## Ca2Os2O7 (Fd-3m)
r²SCAN+U results
net magnetic moment μ: 0.0 μB per atom

## Sc2HfC2Bi2 (No. 166)
r²SCAN+D4 results
net magnetic moment μ: 0.0 μB per atom

## SiN (No. 164)
HSE06 hybrid DFT results
net magnetic moment μ: 0.0 μB per atom

## SeO2 (No. 57)
r²SCAN+rVV10 results
net magnetic moment μ: 0.0 μB per atom

## Ca2Pd3Ag14 (R-3m)
r2SCAN meta-GGA results
net magnetic moment μ: 0.0 μB per atom

## PtLu2Ge6 (No. 64)
r2SCAN meta-GGA results
net magnetic moment μ: 0.0 μB per atom

## NdSr2N2Cl (No. 164)
vdW-DF-cx results
remark: 4f moments left out
net magnetic moment μ: 0.0 μB per atom

## Pt4La2Ge3P (No. 6)
r2SCAN meta-GGA results
net magnetic moment μ: 0.0 μB per atom

## Be4SrO5 (No. 14)
r2SCAN meta-GGA results
net magnetic moment μ: 0.0 μB per atom

## In8Sc7AcF48 (No. 148)
GGA-PBEsol results
net magnetic moment μ: 0.0 μB per atom

## Zr16C8Te7I (No. 187)
r2SCAN meta-GGA results
net magnetic moment μ: 0.0 μB per atom

## CdLuAsSe (No. 186)
r²SCAN+rVV10 results
net magnetic moment μ: 0.0 μB per atom